ordered Ga0.5Al0.5Sb (R3m), (11-20) surface plane, film thickness 6.6 Å
functional: DFT-PBE
mean nearest-neighbour distance: 2.685 Å
slab thickness between the outermost nuclei: 4.913 Å
shortest interatomic distance: 2.672 Å

SnCu3 (P63/mmc), (0001) surface plane, film thickness 4.3 Å
functional: DFT-PBEsol
mean nearest-neighbour distance: 2.578 Å
slab thickness between the outermost nuclei: 2.463 Å
shortest interatomic distance: 2.518 Å

ordered In2Te0.5S2.5, isolated sheet
functional: DFT-PBE
mean nearest-neighbour distance: 2.627 Å
thickness t measured between outermost atomic centres: 6.424 Å
cell parameter a: 3.872 Å
unit-cell edge length b: 6.847 Å
mean nearest-neighbour (NN) distance of sulfur for a coordination number of 3: 2.616 Å
mean nearest-neighbour (NN) distance of tellurium for a coordination number of 3: 3.053 Å

TaAsP (C2/m), (100) surface, 8.0 Å film
functional: DFT (r2SCAN)
mean nearest-neighbour distance: 2.502 Å
slab thickness between the outermost nuclei: 6.981 Å
shortest interatomic distance: 2.360 Å

GaKF4 (I-4m2), (1 0 0) surface plane, film thickness 11.2 Å
functional: DFT-PBEsol
remark: doubtful: the pseudopotential, basis or grid may have caused an error
mean nearest-neighbour distance: 1.978 Å
shortest interatomic distance: 1.833 Å

B3Al2As5 (C2), (1 0 0) surface plane, film thickness 16.5 Å
functional: DFT (r2SCAN)
mean nearest-neighbour distance: 2.170 Å
slab thickness between the outermost nuclei: 16.00 Å
shortest interatomic distance: 2.003 Å

ZnGePAs (R3m), (11-20) surface plane, film thickness 7.8 Å
functional: DFT-PBEsol
mean nearest-neighbour distance: 2.316 Å
slab thickness between the outermost nuclei: 6.558 Å
shortest interatomic distance: 2.225 Å

ThCr2Si2-type Rh2BaAs2 (I4/mmm), (1 0 1) surface plane, film thickness 11.5 Å
functional: DFT-PBEsol
mean nearest-neighbour distance: 2.568 Å
slab thickness between the outermost nuclei: 10.51 Å
shortest interatomic distance: 2.348 Å

NiPdGe2 (Pmn21), (0 1 0) surface plane, film thickness 16.7 Å
functional: DFT-PBEsol
mean nearest-neighbour distance: 2.406 Å
slab thickness between the outermost nuclei: 15.69 Å
shortest interatomic distance: 2.352 Å

Ni3Hf (R-3m), (0001) surface plane, film thickness 12.7 Å
functional: DFT (r2SCAN)
mean nearest-neighbour distance: 2.527 Å
slab thickness between the outermost nuclei: 10.62 Å
shortest interatomic distance: 2.435 Å

hcp Ni, (11-20) surface plane, film thickness 7.5 Å
functional: DFT-PBE
mean nearest-neighbour distance: 2.385 Å
slab thickness between the outermost nuclei: 5.991 Å
shortest interatomic distance: 2.368 Å

ordered Ni2Ge0.5Si0.5, film, in (010) orientation,, thickness ≈ 10 Å, indices referred to the ordered cell, Ti substituted for the outermost Ge
functional: DFT-PBEsol
mean nearest-neighbour distance: 2.304 Å
thickness t measured between outermost atomic centres: 9.142 Å
nearest-neighbor distance between a substituted site and the rest of the film: 2.358 Å

Pb3Ba (R-3m), (0001) surface plane, film thickness 14.2 Å
functional: DFT (LDA)
mean nearest-neighbour distance: 3.325 Å
slab thickness between the outermost nuclei: 11.02 Å
shortest interatomic distance: 3.174 Å

Heusler LiPd2Ge (Fm-3m), (110) surface, 4.2 Å film
functional: DFT-PBEsol
mean nearest-neighbour distance: 2.591 Å
slab thickness between the outermost nuclei: 3.197 Å
shortest interatomic distance: 2.527 Å

Sb, film, in (0001) orientation,, ~15 Å thick, outermost Sb replaced by Bi
functional: DFT-PBEsol
mean nearest-neighbour distance: 2.945 Å
thickness t measured between outermost atomic centres: 12.79 Å
nearest-neighbor distance between a substituted site and the rest of the film: 2.970 Å

alpha-SnSe (Pnma), sheet, 1 layer
functional: rev-vdW-DF2
mean nearest-neighbour distance: 2.722 Å
thickness t measured between outermost atomic centres: 2.803 Å
cell parameter a: 4.271 Å
unit-cell edge length b: 4.341 Å